We ran PBEsol (partly with r²SCAN force constants) + T-matrix and Boltzmann transport on Sr on Ga's site in beta-Ga2O3 (space group C2/m) (octahedral Ga site, charge -1, no free-carrier scattering, 1e20 defects/cm³, averaged over directions) (remark: the same calculation in r2SCAN missed its lab check on dopants that give free carriers; the defect's scattering is probably a little low) and found that its k<sub>L</sub> (T = 200 K) is 18.9 W/m·K, its k<sub>L</sub> (T = 400 K) is 9.80 W/m·K and its k<sub>L</sub> (T = 600 K) is 6.76 W/m·K.

We ran PBEsol (partly with r²SCAN force constants) + T-matrix and Boltzmann transport on Fe<sub>Si</sub> in 4H-carborundum (4H structure, defect on Si_h with net charge +2 and 2 unpaired electrons, carrier scattering not included, 1e20 defects per cm³, mean over crystal directions) (remark: the same calculation in r2SCAN missed its lab check on dopants that give free carriers; the defect's scattering is probably a little low; leaves out scattering by the defect's spin or reorientation; from a small supercell, whose images affect the defect strongly; sensitive to a small gap between the defect's levels) and found that its k<sub>L</sub> (T = 200 K) is 391 W/m·K, its k<sub>L</sub> (T = 400 K) is 157 W/m·K and its k<sub>L</sub> (T = 600 K) is 104 W/m·K.